Compound  Space group  Theory  Remark  Result
ZnInAsSe  R3m  PET-OMat-S (machine-learned potential)  -  Voigt–Reuss–Hill shear modulus 24.24 GPa; Hill-averaged Young's modulus 62.56 GPa; elastic constant C11 86.91 GPa; elastic constant C12 33.29 GPa; elastic constant C13 28.31 GPa; elastic constant C33 93.60 GPa
NbCo5  No. 189  r²SCAN  doubtful  Voigt–Reuss–Hill shear modulus 70.24 GPa; Hill-averaged Young's modulus 188.9 GPa; elastic constant C11 310.8 GPa; elastic constant C12 205.4 GPa; elastic constant C13 116.3 GPa; elastic constant C33 336.9 GPa
RuRh2Al3  No. 123  PET-OMAD-S (machine-learned potential)  -  Voigt–Reuss–Hill shear modulus 108.8 GPa; Hill-averaged Young's modulus 275.0 GPa; elastic constant C11 328.6 GPa; elastic constant C12 130.2 GPa; elastic constant C13 125.2 GPa; elastic constant C33 331.9 GPa
RbCsAuBi  No. 40  SevenNet-0 (machine-learned potential)  -  Voigt–Reuss–Hill shear modulus 5.42 GPa; Hill-averaged Young's modulus 14.31 GPa; νH 0.320; longitudinal acoustic velocity (polycrystalline average) 1.853 km s⁻¹; transverse elastic wave velocity in the polycrystal 0.954 km s⁻¹; Debye characteristic temperature from elastic data 90.41 K